A $\mathrm{Mo_{C}}$ center in cubic diamond (C) (charge +1, spin 1/2, about C2v symmetry, nucleus: C with 4 C at 1.54 to 1.56 Å, 2.94 Å from the atom with the most spin, mean of 4 alike) was studied in HSE06, where its isotropic ¹³C hyperfine coupling a equals 0.88 MHz, its axial ¹³C hyperfine coupling b (A∥ = a + 2b) equals 0.78 MHz and its net spin on the atom (in its Voronoi cell) equals 0.002 electrons.

The ($\mathrm{S_{C}}$–$\mathrm{Be_{Si}}$) defect complex in 4H-SiC (4H polytype, charge +1, spin 1/2, on the hexagonal site of Si and the quasi-cubic site of C, about C1 symmetry, nucleus: C with 4 Si at 1.88 to 1.89 Å, 2.98 Å from the atom with the most spin) was studied in PBEsol on HSE06 geometries, where its isotropic ¹³C hyperfine coupling a equals 4.70 MHz, its axial ¹³C hyperfine coupling b (A∥ = a + 2b) equals 4.84 MHz and its net spin on the atom (in its Voronoi cell) equals 0.044 electrons.